{"formula": "ordered TlCl0.5Br0.5", "sg": "P4/mmm", "xc": "r2SCAN+rVV10", "electron effective mass [m0]": 0.34}
{"formula": "La4Zr3O12", "sg": "R-3", "case": "+1% biaxial strain in the (0001) plane, other dimensions held", "xc": "DFT (PBEsol)", "electron effective mass [m0]": 1.68}
{"formula": "AlTiTaO6", "sg": "P4_2nm", "xc": "PBEsol+U", "electron effective mass [m0]": 1.20}
{"formula": "WMoTe4", "sg": "P-6m2", "xc": "rev-vdW-DF2", "electron effective mass [m0]": 0.47}